Calculated properties

* CuGeTe (space group Pmn21, no. 31): PET-MAD-S 1.6 (machine-learned potential) ΔHf 0.11 eV/atom
* YPtP2 (space group I-4m2, no. 119): SevenNet-0 (machine-learned potential) ΔHf -1.07 eV/atom
* ordered Ta1.5Nb0.5W (space group P4/mmm, no. 123): PET-OMat-S (machine-learned potential) (remark: without LO-TO splitting) top zone-centre optical mode 200 cm⁻¹
* Ca3ZnN2O (space group P4/mmm, no. 123): LDA (remark: without LO-TO splitting) top zone-centre optical mode 707 cm⁻¹
* Lu2InSn3O6 (space group C2/m): MACE-MPA-0 (machine-learned potential) (remark: without LO-TO splitting) top zone-centre optical mode 453 cm⁻¹
* NaLiZnSnSe4 (space group Pc, no. 7): PET-OMat-S (machine-learned potential) ΔHf -0.79 eV/atom
* ZrSi2 (space group Cmcm), -3% biaxial strain in the (001) plane, other dimensions held: OFR2 calculated electronic band gap 0.00 eV [experiment: unstrained ZrSi2 (Cmcm): band gap 0 eV (metallic, no gap)]
* Ag3WO3F3 (space group R3): Hartree-Fock (remark: doubtful: it relaxed to a cell whose proportions differ from the given one's by over 8%) bulk modulus 42 GPa
* Mg2CdZnO4 (space group P-4m2, no. 115): WC calculated electronic band gap 1.30 eV
* HgNi (space group Pm-3m, no. 221): PBEsol (remark: without LO-TO splitting) top zone-centre optical mode 185 cm⁻¹
* ZrTaNb4N6 (space group P-6m2): PET-MAD-S 1.6 (machine-learned potential) C44 171.9 GPa, Poisson's ratio (Voigt–Reuss–Hill average) 0.203, longitudinal acoustic velocity (polycrystalline average) 7.226 km s⁻¹, polycrystalline transverse sound velocity 4.409 km s⁻¹, Debye temperature ΘD from the average sound velocity 654.2 K
* L11 PdPt: HSE06 (remark: doubtful: it includes the strain energy of another functional's geometry) ΔHf -0.05 eV/atom